Calculated properties

r2SCAN+U shifted to the HSE06 gap run on triclinic Sr₈MgMn₆O₂₀ (P1, No. 1) finished: real part of the refractive index at 589 nm with the electric field 5° off the b axis = 2.17, principal refractive index at 589 nm (34° from a) = 2.19, refractive index at 589 nm at 22° to the c axis = 2.27
r2SCAN meta-GGA run on Ba3Pt8Zn (R3m) finished: average interband dielectric loss factor ε″ over the 800–2500 nm band = 24